At the transition-state theory on optB88-vdW//r²SCAN+rVV10 level, (cyclopentadienyl)tris(dimethylamido)hafnium adsorbed on a full inhibitor layer of 1,3-dimethylimidazol-2-ylidene (bound by IMe + H* → C5H9N2*; 0.8 per nm²) on non-crystalline HfO₂ with 6.7 surface OH groups per square nanometer (10 Pa gas pressure, 1.19 nm² cell) (remark: not checked against measurements; it binds more strongly between the inhibitors; one patch of a glass that a learned potential made; with estimated vibrations) shows a log10 of the equilibrium fractional coverage by the intact molecule, ignoring reactions (250 °C) of -7.4.
At the r2SCAN meta-GGA level, Al₃Sc [Pm-3m, #221] (remark: not checked against measurements) shows a bulk ballistic conductance per area at 300 K (along [10-1]) of 0.571 ×10¹⁵ S/m².
According to ωB97M-V/SMD//B3LYP-D4, the aqueous-phase reaction in which HO₂⁻ oxidizes the Ge-Ge bond of the germanium model cluster Ge(OH)₃-GeH₃ (explicit solvation by 3 extra waters, 1 molar etchant, oxidation in more than one elementary step) (remark: this method missed its lab check; the change with temperature is unreliable; probably too high, as this functional overestimates saddles with a long O-O bond; ωB97M-V's barriers for Ge and SiGe are far above those from measured etch rates) has a Gibbs energy barrier at 80 °C (largest rise from the reactants or any minimum reached first) of 85.2 kJ/mol and a log10 of the Eyring rate per bond in s⁻¹ (80 °C, 1 mol/L of etchant) of 0.3.
According to r2SCAN meta-GGA, an O atom (bonded to 4 In; 3.08 Å from the defect) at interstitial H (charge -1; as H on metal; nearest metals In at 2.0 Å, In at 2.0 Å, Zn at 2.8 Å, In at 2.9 Å and In at 3.8 Å) in amorphous In-Zn-O with In:Zn = 1:1 (remark: not checked against measurements; a learned potential made the glass; usually not the lowest form at this charge; without the cell's charged background, about 0.2 eV higher per unit of positive charge; with the core hole its sign may differ) has an initial-state O 1s binding-energy shift (relative to its element's mean in the defect-free film) of 0.02 eV and an initial-state O 1s binding-energy shift (relative to the same atom without the defect) of -0.15 eV.
According to r²SCAN-D4//ωB97X-D3(BJ), the gas-phase dissociation GeEtCl2 → GeEtCl + Cl (remark: not checked against measurements) has a bond dissociation energy at 0 K of 2.91 eV.
According to RPBE//rev-vdW-DF2, the reaction MoO2Br2* + SiH3* → MoO2Br* + SiH3Br* on Si-terminated hexagonal MoSi2(10-11) (remark: this method puts whole depositions too far uphill) has a reaction energy (each species adsorbed separately) of 0.20 eV.
At the r2SCAN meta-GGA level, an O atom (neighbours Ga at 1.81 Å (which has 3 O), Zn at 2.01 Å (5 O), Zn at 2.03 Å (4 O), Zn at 2.42 Å (5 O); 2.6 Å from the defect) at an O vacancy (charge +1; the missing O was bonded to 2 In and 1 Ga; nearest metals Ga at 1.6 Å, In at 2.0 Å, Zn at 3.2 Å, Zn at 3.3 Å and In at 3.3 Å) in amorphous In-Ga-Zn oxide (In:Ga:Zn = 5:1:6) (remark: a learned potential made the glass; this form is never the stable one in HSE06) shows a net s spin on the atom (in its PAW sphere) of 0.002 electrons and a net p spin on the atom (in its PAW sphere) of 0.057 electrons.
According to r²SCAN+rVV10, the reaction Al(C2H5)2* + F* → Al vacancy + AlF(C2H5)2(g) at a top Al atom (originally bonded to 3 F and 3 O) on α-Al₂O₃(0001) slab with a fluorinated surface holding 10.2 F per nm² (surface: rebuilt, cell area: 1.37 nm²) (remark: not checked against measurements; a state may be metastable; the starting site has a lower form; the surface has many rebuilt forms, and lower ones may exist) has a desorption energy of the etch product of 3.74 eV.
At the optB88-vdW//r²SCAN+rVV10 level, an inhibitor layer of HCOOH (bound by HCOOH → CHO2* + ½ H2) on bare Cu(111) (1.48 nm² cell) (remark: r2SCAN+rVV10 missed its lab check on layers' densities and losses) shows a reaction energy per added molecule (from 4.7 to 5.4 per nm²) of -0.65 eV, a reaction energy per added molecule (from 5.4 to 6.1 per nm²) of -0.51 eV, a reaction energy per added molecule (from 6.1 to 6.7 per nm²) of -0.28 eV and a reaction energy per added molecule (from 6.7 to 7.4 per nm²) of 0.07 eV.
According to r2SCAN meta-GGA, a Ga atom (bonded to 4 O; 3.28 Å from the defect) at interstitial H (charge +1; as a hydroxyl; nearest metals Ga at 2.4 Å, Ga at 2.5 Å, Ga at 2.7 Å, Ga at 3.1 Å and Ga at 3.3 Å) in amorphous Ga2O3 (remark: such values missed their lab check; a learned potential made the glass; includes a lasting rearrangement of the glass) has a quadrupole coupling C_Q of ⁷¹Ga of -16.1 MHz and a field-gradient asymmetry η of 0.89.
According to harmonic transition-state theory on rev-vdW-DF2, the surface reaction Al(CH₃)Cl_ads → AlCl_ads + CH₃_ads at the Al/Rh-terminated (110) surface of RhAl (remark: this method missed its lab check on barriers) has a log10 of the forward rate constant in s⁻¹ (200 °C) of 7.3, a log10 of the forward rate constant in s⁻¹ (300 °C) of 8.1, a log10 of the forward rate constant in s⁻¹ (400 °C) of 8.6 and a log10 of the backward rate constant in s⁻¹ (300 °C, per site at unit coverages) of 9.0.
According to r2SCAN meta-GGA, an O atom (bonded to 1 Ga and 3 Zn at 1.82 to 2.05 Å) in amorphous Ga-Zn-O with Ga:Zn = 1:1 (pristine structure from quench run 1) (remark: such values missed their lab check; a learned potential made the glass) has a quadrupole coupling C_Q of ¹⁷O of -2.64 MHz and a field-gradient asymmetry η of 0.64.